First-principles data

With WC, we obtain for the (100) surface of Ba2CdAs2 (space group Cmc21) (9.1 Å film) an electron affinity of 2.90 eV.
Calculations on a (110)-oriented surface of zinc blende cadmium telluride (space group F$\bar{4}$3m, cubic) (thickness t = 11.5 Å) with PBEsol yield an electron affinity of 3.94 eV. Experiment gives CdTe (F-43m) an electron affinity of 4.28 eV (p-type).
With PBE, we obtain for a (110)-oriented surface of zinc blende mercury telluride (thickness t = 6.9 Å) an electron affinity of 3.95 eV. As measured, HgTe (F-43m) has an electron affinity of 5.5 eV.
Calculations on a sheet of InGaSe2 with vdW-DF-C09 (remark: doubtful) yield an electron affinity of 4.39 eV.
Calculations on the (11-20) surface of GaAlO3 (space group R3c) (9.9 Å film) with PBEsol+D3 yield an electron affinity of 5.01 eV.
Calculations on the (10-10) surface of Al2S3 (space group R-3c) (3.5 Å film) with LDA yield an electron affinity of 3.36 eV.
With HSE06@PBE, we obtain for a (110)-oriented slab of GaAs (gallium arsenide) (thickness of about 10 Å, with substitution of the outermost As by Sb) an electron affinity of 3.87 eV.
With HSEsol, we obtain for a 2D sheet of BiSb$_5$Te$_9$ (space group Cm, monoclinic) (2-layer slab) an electron affinity of 4.44 eV.
With HSE06@PBE, we obtain for a (11$\bar{2}$0)-oriented surface of AlBN$_2$ (space group P3m1, trigonal) (thickness t = 8.6 Å) an electron affinity of 2.09 eV.
Calculations on a sheet of ZrTiP2Cl2 (space group Pm) (2 layers) with rVV10 (remark: doubtful) yield an electron affinity of 5.22 eV.
With HSE06, we obtain for a (0001)-oriented surface of tellurium-I (thickness t = 6.0 Å) an electron affinity of 4.80 eV. In the lab, Te (P3121) shows an electron affinity of 4.6 eV.
Calculations on a (100)-oriented surface of GeSiO$_4$ (space group P$\bar{4}$2$_1$m, tetragonal) (thickness t = 8.6 Å) with HSE06@PBE yield an electron affinity of 4.94 eV.
Calculations on a (11$\bar{2}$0)-oriented surface of Si$_2$GeSn (space group P3m1, trigonal) (d$_{slab}$ = 4.1 Å, hydrogen termination) with PBEsol yield an electron affinity of 2.73 eV.
With PBEsol, we obtain for a (0001)-oriented surface of β-silicon nitride (space group P6$_3$/m, hexagonal) (thickness t = 7.3 Å) an electron affinity of 3.98 eV. Experiment gives Si3N4 (amorphous) an electron affinity of 2.1 eV.
With PBE+D3, we obtain for a 2D sheet of SnSSe (space group Pm, monoclinic) (2-layer slab) an electron affinity of 5.47 eV.
With LDA, we obtain for the (010) surface of SnGeTe2 (space group Cm) (8.6 Å film) an electron affinity of 4.28 eV.